Relaxed structures from a DFT study of the reaction SiH2Cl2* → SiHCl2* + H* on Si-terminated tetragonal WSi2(112) precovered with 8.0 Cl per nm²

They can include metastable forms and reference structures, such as a clean host or a free molecule. Learned potentials proposed many of the starting structures, and made any amorphous part.

A slab (Cl10Si60W24), relaxed in rev-vdW-DF2 with the first 48 atoms held:
94
Lattice="12.8777 0 0 -3.2607 9.6582 0 0 0 27.5" pbc="T T F"
Si 3.079 3.092 6
Si 9.518 3.092 6
Si -0.154 6.311 6
Si 6.285 6.311 6
Si 3.051 9.531 6
Si 9.49 9.531 6
Si 5.51 2.3 6.67
Si 11.949 2.3 6.67
Si 2.276 5.519 6.67
Si 8.715 5.519 6.67
Si -0.957 8.739 6.67
Si 5.482 8.739 6.67
W 1.479 1.485 7.322
W 7.918 1.485 7.322
W 4.685 4.705 7.322
W 11.124 4.705 7.322
W 1.451 7.924 7.322
W 7.89 7.924 7.322
Si 3.887 0.671 7.973
Si 10.326 0.671 7.973
Si 0.654 3.89 7.973
Si 7.093 3.89 7.973
Si 3.86 7.109 7.973
Si 10.299 7.109 7.973
Si 3.085 3.098 8.643
Si 9.524 3.098 8.643
Si -0.148 6.317 8.643
Si 6.29 6.317 8.643
Si 3.057 9.537 8.643
Si 9.496 9.537 8.643
W 5.493 2.283 9.294
W 11.932 2.283 9.294
W 2.26 5.503 9.294
W 8.699 5.503 9.294
W -0.973 8.722 9.294
W 5.465 8.722 9.294
Si 1.462 1.468 9.946
Si 7.901 1.468 9.946
Si 4.668 4.688 9.946
Si 11.107 4.688 9.946
Si 1.435 7.907 9.946
Si 7.874 7.907 9.946
Si 3.893 0.676 10.616
Si 10.332 0.676 10.616
Si 0.66 3.896 10.616
Si 7.099 3.896 10.616
Si 3.866 7.115 10.616
Si 10.304 7.115 10.616
W 3.063 3.087 11.224
W 6.285 6.314 11.247
W 3.039 9.531 11.221
W 9.524 3.081 11.267
W -0.15 6.301 11.258
W 9.473 9.534 11.271
Si 11.986 2.24 11.893
Si 2.266 5.504 11.874
Si 8.709 5.477 11.914
Si -0.946 8.737 11.903
Si 5.474 8.75 11.856
Si 5.497 2.311 12.01
Si 11.108 4.827 12.629
Si 7.902 1.511 12.694
Si 7.853 7.907 12.71
Si 1.468 1.501 12.781
Si 4.669 4.691 12.801
Si 1.415 7.904 12.763
W 3.851 7.148 13.137
W 10.313 7.147 13.122
W 3.903 0.697 13.204
W 10.297 0.697 13.236
W 0.723 3.93 13.213
W 7.156 3.947 13.233
Si 3.116 3.151 13.801
Si 6.211 6.346 13.818
Si 2.99 9.593 13.788
Si -3.185 9.436 13.864
Si 11.343 2.958 14.086
Si -0.398 6.211 14.313
Si 5.238 8.909 14.317
Si 2.143 5.792 14.449
Si 9.082 2.767 14.522
Si 8.613 5.828 14.515
Si -0.819 8.726 14.546
Cl 11.506 0.065 15.478
Si 4.586 1.497 15.48
Cl 0.15 2.925 15.523
Cl 6.074 3.241 15.457
Cl -1.004 5.709 16.291
Cl 2.451 5.798 16.505
Cl 9.027 2.355 16.584
Cl 8.361 5.97 16.582
Cl -1.207 8.944 16.592
Cl 5.642 0.221 16.798
Cl 3.318 2.445 16.863
